Calculated properties

BEEF-vdW predicts that the (110) MoMn2Ga surface (#225) (4.1 Å thick) (remark: doubtful) has a total magnetic moment per atom of 1.31 μB/atom.
LDA predicts that BaMnAl3 (#221) has a mean density of states in a window of roughly ±0.4 eV centred on E_F of 0.454 states/eV per atom.
vdW-DF3-opt2 predicts that Ti-site W (WTi) (site 1 of 2) in Ti2NbMo3N6 (#146) (substituted fraction x = 1/8) has a mean density of states in a window of roughly ±0.4 eV centred on E_F of 0.367 states/eV per atom.
r²SCAN predicts that Cd4SSe3 (Pm) has a lattice parameter a of 7.437 angstrom, a unit-cell parameter b of 4.296 angstrom and a lattice parameter c of 14.00 angstrom.
r2SCAN+SOC predicts that Ga-site Hg (HgGa) in Cr3GaN (#166) (substituted fraction x = 1/7) has a ΔE_sub of 1.23 eV.
AM05 gives HfTaIr6 (#225) a mean density of states in a window of roughly ±0.4 eV centred on E_F of 0.554 states/eV per atom.
HSE06+D3(BJ) predicts that Re substituting for Si in orthorhombic SiSe2 (Ibam) (1 in 16) (remark: doubtful: it includes the strain energy of another functional's geometry) has a ΔE_sub of 3.05 eV.
GGA-PBEsol gives a neutral S-on-Li antisite (site 2 of 2) in LiMoS2 (P-1) (32-atom cell, from the pure elements) an E_f of 3.24 eV.
revTPSS predicts that a neutral missing Sc atom (VSc) (next to 1 As, 3 Bi and 2 P) in ordered Sc2P0.5As0.5Bi (#10) (supercell size: 32 atoms) has a mean density of states in a window of roughly ±0.4 eV centred on E_F of 0.362 states/eV per atom.
r2SCAN+rVV10+SOC predicts that Pb5CdS6 (#164) (remark: doubtful) has an average electron effective mass of 0.28 m_0.
r²SCAN predicts that a (010)-oriented film of Mg5Rh6Bi (≈13-Å-thick layer, film plane {110} in the underlying cubic frame) has a work function φ of 4.27 eV.
r²SCAN predicts that the (010) Zr2NiGe2 surface (#12) (7.9 Å thick) has a surface energy per unit area of 2.17 J m-2.